Calculated properties

Task: estimate the r²SCAN result for a neutral missing Cu atom (v$_{Cu}$) in chalcopyrite CuBS$_2$ (32-site supercell, all Δμ = 0 relative to the elemental phases).
Answer: formation energy 0.65 eV

Q: What does r²SCAN give for a neutral native O interstitial (O$_{i}$) in MgCdZn$_2$O$_4$ in Pm (32-site supercell, all Δμ = 0 relative to the elemental phases)?
A: The formation energy is 1.29 eV.